[optB88-vdW on rev-vdW-DF2 geometries] bare Ni(111), ordered monolayer of the amine C12H27N (R-NH2 → RNH2*, R = dodecyl), 4.81 molecules per nm², 1 per cell (remark: not checked against measurements; noisy by about 0.05 eV): bare-substrate work function = 5.39 eV
[optB88-vdW on rev-vdW-DF2 geometries] bare RuAl(110), ordered monolayer of the phosphonic acid C6H7O3P (R-PO(OH)2 → RPO3* + H2, R = phenyl), 3.19 molecules per nm², 2 per cell (remark: not checked against measurements; r2SCAN+rVV10's magnetism here may be an artefact; noisy by about 0.05 eV): bare-substrate work function = 4.92 eV
[rev-vdW-DF2] clean aluminum (111) surface, ordered monolayer of the sulfonic acid C18H38O3S (R-SO3H → RSO3* + ½ H2, R = octadecyl), 4.15 molecules per nm², 2 per cell (remark: not checked against measurements): bare-substrate work function = 4.25 eV
[optB88-vdW on rev-vdW-DF2 geometries] uncoated TiC(100) substrate, ordered monolayer of the phosphonic acid C8H19O3P (R-PO(OH)2 → RPO3H* + ½ H2, R = octyl), 3.06 molecules per nm², 2 per cell (remark: not checked against measurements; noisy by about 0.05 eV): bare-substrate work function = 4.70 eV